| Crystal | Symmetry | Theory | E_form [eV/atom] |
|---|---|---|---|
| monoclinic ordered In1.5Ga1.5NAs2 | Pm | MACE-MPA-0 (machine-learned potential) | -0.11 |
| trigonal Ag2Au7Sn3 | P3m1 | MACE-MPA-0 (machine-learned potential) | -0.04 |